{"compound": "Bi2Sb2SeTe5", "system": "Sn_Sb in a sheet, 1 out of 4", "method": "PBEsol", "cell length a [Å]": 4.250, "cell length b [Å]": 7.341, "out-of-plane distance between the outermost atoms [Å]": 7.461, "average nearest-neighbor distance at the 6-coordinate dopant site [Å]": 3.000, "areal strain based on area per atom [%]": 0.134}
{"compound": "Zn4CdS4Se", "space_group": "#160", "method": "PBE", "cell length a [Å]": 3.936, "cell length c [Å]": 49.01, "ρ [g/cc]": 4.404, "mean distance to the closest neighbouring atom [Å]": 2.395, "shortest nearest-neighbor distance [Å]": 2.357}
{"compound": "ordered Nb3Al0.5In0.5", "space_group": "#200", "method": "r2SCAN", "cell length a [Å]": 5.243}
{"compound": "Al2Ga2As3Sb", "space_group": "#25", "system": "Ge_Sb, 1 out of 4", "method": "PBEsol", "cell length a [Å]": 4.054, "cell length b [Å]": 8.168, "cell length c [Å]": 5.775, "average nearest-neighbor distance at the 4-coordinate dopant site [Å]": 2.440, "relative change in volume per atom [%]": -1.443}
{"compound": "ordered Mg2Si0.5Ge0.5", "space_group": "#123", "method": "PBE", "cell length a [Å]": 4.516, "cell length c [Å]": 6.387, "ρ [g/cc]": 2.523, "mean distance to the closest neighbouring atom [Å]": 2.762, "Ge–neighbour distance averaged over the 8 closest atoms [Å]": 2.771}
{"compound": "GeSi5", "space_group": "P-1", "system": "As substituting for Ge, 1 in 4", "method": "PBE", "cell length a [Å]": 3.902, "cell length b [Å]": 6.763, "cell length c [Å]": 10.28, "average nearest-neighbor distance at the 4-coordinate dopant site [Å]": 2.472, "relative change in volume per atom [%]": -0.314}
{"compound": "wurtzite GaN", "space_group": "P63mc", "system": "Al substituting for Ga, 1 in 24", "method": "r2SCAN", "cell length a [Å]": 3.180, "cell length c [Å]": 5.176, "average nearest-neighbor distance at the 4-coordinate dopant site [Å]": 1.896, "relative change in volume per atom [%]": -0.360}
{"compound": "ZrTiCN", "space_group": "#160", "system": "Si_C, 1 out of 7", "method": "r2SCAN", "cell length a [Å]": 3.217, "cell length c [Å]": 15.66, "average nearest-neighbor distance at the 6-coordinate dopant site [Å]": 2.442, "relative change in volume per atom [%]": 4.048}
{"compound": "Zn2HgMg3O6", "space_group": "#1", "method": "PBEsol", "cell length a [Å]": 3.296, "cell length b [Å]": 5.299, "cell length c [Å]": 8.868, "ρ [g/cc]": 5.458, "mean distance to the closest neighbouring atom [Å]": 1.987, "Hg–neighbour distance averaged over the 4 closest atoms [Å]": 2.243}
{"compound": "Al2MgS2Se2", "space_group": "#109", "method": "PBEsol", "cell length a [Å]": 7.368, "cell length c [Å]": 10.47}
{"compound": "GaIn3P2As2", "space_group": "#160", "system": "Si_As (next to 3 Ga and 1 In), 1 out of 8", "method": "r2SCAN", "cell length a [Å]": 4.157, "cell length c [Å]": 41.08, "average nearest-neighbor distance at the 4-coordinate dopant site [Å]": 2.478, "relative change in volume per atom [%]": -0.263}
{"compound": "NiSi (nickel monosilicide)", "space_group": "#59", "system": "Au_Ni, 1 out of 16", "method": "r2SCAN", "cell length a [Å]": 3.161, "cell length b [Å]": 3.161, "cell length c [Å]": 4.681, "average nearest-neighbor distance at the 10-coordinate dopant site [Å]": 2.586, "relative change in volume per atom [%]": 3.383}